[r2SCAN meta-GGA] rhombohedral Mg₃Sc₅N₇ (space group R3m): bulk modulus = 157 GPa
[r2SCAN meta-GGA] orthorhombic K₄LiFeSi₂O₈ (space group Pca2₁): shear modulus = 31 GPa, Young's modulus = 79 GPa
[vdW-DF3-opt2] rhombohedral Nb₄SiS₈F₃ (space group R3m): net moment = 0.0 μB per atom
[r²SCAN+U+rVV10] rhombohedral AgFe(CO₃)(SeO₃) (space group R3), (01-18) facet (remark: perhaps lowered by a distortion): surface energy = 0.6 J/m²
[r2SCAN meta-GGA] trigonal Ca₃In₂Te₄ (space group P-3m1): bulk modulus = 34 GPa
[r2SCAN meta-GGA] monoclinic Tl₃InZr₂O₁₀ (space group P2₁/m): energy of formation = -2.0 eV per atom
[r²SCAN+U ΔSCF, scaled to measurement] Ca2GaAl3O8 (space group Pm): estimated energy of Ce³⁺'s lowest 4f-5d absorption = 3.22 eV
[r2SCAN meta-GGA] tetragonal La₁₂ThAl₃N₆ (space group P4/mmm): volume = 25 Å³ per atom
[r²SCAN+rVV10] Ga4SbAs3 (space group P3m1), (11-21) surface: surface energy = 0.7 J/m²
[the study of adsorption in HSE06 (starting from r²SCAN's structures)] rhombohedral KZr₃O₂N₂ (space group R-3m), (0001) facet: adsorption energy of CO by HSE06 = -0.14 eV
[r²SCAN+rVV10] triclinic Cs₂HgSnS₄ (space group P-1): shear modulus = 5 GPa, Young's modulus = 14 GPa
[r2SCAN meta-GGA] monoclinic B₂SO₆ (space group P2₁/c), (001) facet: ionization potential = 8.5 eV
[r2SCAN meta-GGA] triclinic PbLa₇GaAl₇O₂₄ (space group P1), (1-11) facet: surface energy = 1.4 J/m²
[r2SCAN meta-GGA] ScTaB3 (space group Cmcm), (131) surface: work function = 4.0 eV
[r2SCAN meta-GGA] Sc2Ti3N3 (space group P63/mmc): bulk modulus = 177 GPa
[r2SCAN meta-GGA] tetragonal Ni₃Cu₂Al₅ (space group P4/mmm), slab: large: adsorption energy of H by r2SCAN = -0.46 eV, adsorption energy of CH3 by r2SCAN = 0.78 eV, adsorption energy of H less that of CH3 by r2SCAN = -1.24 eV
[r2SCAN meta-GGA] hexagonal Hf₅Ge₃Si (space group P6₃/mcm), (10-10) facet: work function = 4.5 eV
[r2SCAN meta-GGA] monoclinic Co₃NiAlSi₃ (space group Pm), (011) facet: adsorption energy of whole CH4 in r2SCAN = -0.07 eV
[r²SCAN+rVV10] Cu4Te3S (space group I-42m): shear modulus = 10 GPa, Young's modulus = 29 GPa
[r2SCAN meta-GGA] hexagonal YNi₄B (space group P6/mmm), (10-11) facet, no spin: work function = 3.7 eV
[r2SCAN meta-GGA] monoclinic NaCdAlP₂ (space group P2/m): energy of formation = -0.5 eV per atom
[RPBE] orthorhombic ordered PtGe₀.₅Si₀.₅ (space group Pmc2₁), (100) facet: adsorption energy of H by RPBE = -0.51 eV, adsorption energy of CO by RPBE = -0.75 eV, adsorption energy of H less that of CO by RPBE = 0.25 eV
[HSE06 hybrid DFT] cubic SrPd₃S₄ (space group Pm-3n): calculated band gap = 0.0 eV
[r2SCAN meta-GGA] tetragonal ZnIn(PO₄)(SO₄) (space group I-4m2): bulk modulus = 136 GPa